| Crystal | System | Theory | Remark | Reaction enthalpy at 298 K [eV] |
|---|---|---|---|---|
| reaction Rh(cod)Cp(g) + 1/4 CH3OH(g) → Rh(s) + cod(g) + CpH(g) + 1/4 CO(g) | cod: 1,5-cyclooctadiene | CCSD(T) with measured sublimation enthalpies | - | 0.58 |
| reaction NiCp2(g) + SiH4(g) → NiSi(s) + 2 CpH(g) + H2(g) | - | CCSD(T) with measured sublimation enthalpies and rev-vdW-DF2's formation energy of the solid | - | -1.43 |
| reaction NiCp2(g) + 2 SiH3N(CH3)2(g) → NiSi2(s) + 2 CpH(g) + 2 HN(CH3)2(g) + H2(g) | - | CCSD(T) with measured sublimation enthalpies and rev-vdW-DF2's formation energy of the solid | - | -1.04 |
| the reaction Co(Me-amd)2(g) + 4 SiH2I2(g) → CoSi2(s) + 2 CH3NC(CH3)NCH2(g) + 2 SiI4(g) + 5 H2(g) | Me-amd: N,N'-dimethylacetamidinate | ωB97M-V with measured sublimation enthalpies and rev-vdW-DF2's formation energy of the solid | this method missed its lab check | -0.09 |
| reaction Ru(dmpd)2(g) + 14 (CH3)2NNH2(g) → Ru(s) + 14 CH3NCH2(g) + 14 HCN(g) + 25 H2(g) | dmpd: 2,4-dimethylpentadienyl | CCSD(T) with measured sublimation enthalpies | - | 17.26 |
| reaction 3 Ir(acac)3(g) + 5/3 Si3H8(g) → Ir3Si5(s) + 9/2 CH3CHCH2(g) + 9 CH2CO(g) + 9/2 C2H4(g) + 9/2 CO2(g) + 20/3 H2(g) | acac: acetylacetonate | ωB97M(2) with measured sublimation enthalpies and rev-vdW-DF2's formation energy of the solid | the same calculation in ωB97M-V missed its lab check | 9.12 |
| the reaction IrCp(CO)2(g) + 2 Al(C2H5)3(g) → IrAl(s) + AlCp(g) + 3 C2H4(g) + 3 C2H6(g) + 2 CO(g) | - | ωB97M(2) with measured sublimation enthalpies and rev-vdW-DF2's formation energy of the solid | the same calculation in ωB97M-V missed its lab check | 0.80 |
| the reaction MoF5(g) + 5/4 N2H4(g) → Mo(s) + 5/4 N2(g) + 5 HF(g) | - | ωB97M(2) with measured sublimation enthalpies | the same calculation in ωB97M-V missed its lab check | -1.61 |
| reaction [RhCl(CO)2]2(g) + SiHCl3(g) + 2 H2(g) → Rh2Si(s) + 4 CO(g) + 5 HCl(g) | - | CCSD(T) with measured sublimation enthalpies and rev-vdW-DF2's formation energy of the solid | - | 1.74 |
| reaction Co(acac)3(g) + 2 SiHCl3(g) + 3/2 H2(g) → CoSi(s) + SiCl4(g) + 6 C2H4(g) + 3 CO2(g) + 2 HCl(g) | acac: acetylacetonate | ωB97M(2) with measured sublimation enthalpies and rev-vdW-DF2's formation energy of the solid | the same calculation in ωB97M-V missed its lab check | 4.08 |
| reaction Ta(CH3O)5(g) + 4 [Al(N(CH3)2)3]2(g) → Al3Ta(s) + 5 Al(N(CH3)2)2(CH3O)(g) + 14 CH3NCH2(g) + 7 H2(g) | - | ωB97M-V with measured sublimation enthalpies and rev-vdW-DF2's formation energy of the solid | this method missed its lab check | 26.58 |
| reaction 3 Al(N(CH3)2)3(g) + Ni(CH2CHCH2)Cp(g) → NiAl3(s) + 17/5 CpH(g) + 9 HCN(g) + 173/10 H2(g) | - | ωB97M-V with measured sublimation enthalpies and rev-vdW-DF2's formation energy of the solid | this method missed its lab check | 18.73 |
| reaction Nb(CH3)3Cl2(g) + 3 SiH3CH3(g) → NbSi2(s) + SiCl2(g) + 3/2 H2(g) + 6 CH4(g) | - | CCSD(T) with measured sublimation enthalpies and rev-vdW-DF2's formation energy of the solid | - | -4.50 |
| PtCl2(CO)2(g) + 3 SiH2Cl2(g) → PtSi(s) + 2 SiCl4(g) + 2 CO(g) + 3 H2(g) | - | CCSD(T) with measured sublimation enthalpies and rev-vdW-DF2's formation energy of the solid | - | -2.96 |
| reaction Ir(acac)(CO)2(g) + 19/4 O2(g) → Ir(s) + 3 CO2(g) + 4 CO(g) + 7/2 H2O(g) | acac: acetylacetonate | CCSD(T) with measured sublimation enthalpies | - | -18.81 |
| the reaction CoCp(CO)2(g) + 1/2 H2(g) → Co(s) + CpH(g) + 2 CO(g) | - | ωB97M-V with measured sublimation enthalpies | this method missed its lab check | -0.13 |
| the reaction 2 Ni(CH2CHCH2)Cp(g) + SiH2Cl2(g) → Ni2Si(s) + 2 CpH(g) + 2 CH2CCH2(g) + 2 HCl(g) | - | ωB97M(2) with measured sublimation enthalpies and rev-vdW-DF2's formation energy of the solid | the same calculation in ωB97M-V missed its lab check | 4.26 |
| reaction Cu(P(CH3)3)(acac)(g) + 3/2 [Al(N(CH3)2)3]2(g) + 7/2 H2(g) → CuAl2(s) + Al(N(CH3)2)2(acac)(g) + P(CH3)3(g) + 7 HN(CH3)2(g) | acac: acetylacetonate | ωB97M-V with measured sublimation enthalpies and rev-vdW-DF2's formation energy of the solid | this method missed its lab check | 2.78 |
| the reaction TaBr5(g) + 9/2 SiH4(g) → TaSi2(s) + 5/2 SiBr2(g) + 9 H2(g) | - | CCSD(T) with measured sublimation enthalpies and rev-vdW-DF2's formation energy of the solid | - | 1.47 |
| reaction Pt(CH2CHCH2)2(g) + H2(g) → Pt(s) + 2 CH3CHCH2(g) | - | ωB97M-V with measured sublimation enthalpies | this method missed its lab check | -2.32 |
| the reaction 2 Ru(dmbd)(CO)3(g) + 3 SiHCl3(g) → Ru2Si3(s) + 6 C2H2(g) + 6 CO(g) + H2(g) + 9 HCl(g) | dmbd: 2,3-dimethylbutadiene | ωB97M-V with measured sublimation enthalpies and rev-vdW-DF2's formation energy of the solid | this method missed its lab check | 20.46 |
| the reaction Ni(Me-amd)2(g) + H2(g) → Ni(s) + 2 HMe-amd(g) | HMe-amd: N,N'-dimethylacetamidine, Me-amd: N,N'-dimethylacetamidinate | ωB97M(2) with measured sublimation enthalpies | the same calculation in ωB97M-V missed its lab check | -0.57 |
| reaction Ti(CH3)Cl3(g) + 7/2 SiH4(g) → TiSi2(s) + 3/2 SiCl2(g) + 13/2 H2(g) + CH4(g) | - | CCSD(T) with measured sublimation enthalpies and rev-vdW-DF2's formation energy of the solid | - | 0.28 |
| reaction 3 Mo(PF3)6(g) + 2 SiH2Cl2(g) → Mo3Si(s) + SiCl4(g) + 18 PF3(g) + 2 H2(g) | - | ωB97M-V with measured sublimation enthalpies and rev-vdW-DF2's formation energy of the solid | this method missed its lab check | 5.27 |
| reaction Sc(Me-amd)Cp2(g) + 3 Al(C2H5)3(g) → Al3Sc(s) + 12/5 CpH(g) + 9 C2H4(g) + 2 HCN(g) + 29/5 H2(g) | Me-amd: N,N'-dimethylacetamidinate | ωB97M(2) with measured sublimation enthalpies and rev-vdW-DF2's formation energy of the solid | the same calculation in ωB97M-V missed its lab check | 13.28 |
| reaction TiCl4(g) + 7/2 [AlH(CH3)2]2(g) → TiAl2(s) + 4 Al(CH3)2Cl(g) + AlH2(CH3)(g) + 5 CH4(g) | - | CCSD(T) with measured sublimation enthalpies and rev-vdW-DF2's formation energy of the solid | - | -1.81 |
| overall reaction WF6(g) + (7/6) Si3H8(g) = WSi2(s) + (3/2) SiF4(g) + (14/3) H2(g) | - | ωB97M(2) with measured sublimation enthalpies and rev-vdW-DF2's formation energy of the solid | the same calculation in ωB97M-V missed its lab check | -7.52 |
| net reaction Mo(CO)6(g) + 2SiHCl3(g) + 2H2(g) = MoSi2(s) + 6CO(g) + 6HCl(g) | - | CCSD(T) with measured sublimation enthalpies and rev-vdW-DF2's formation energy of the solid | - | 5.37 |
| net ALD reaction TiBr4(g) + 3/2 Si2H6(g) → TiSi(s) + 9/2 H2(g) + 2 SiBr2(g) | - | ωB97M-V with measured sublimation enthalpies and rev-vdW-DF2's formation energy of the solid | this method missed its lab check | 1.44 |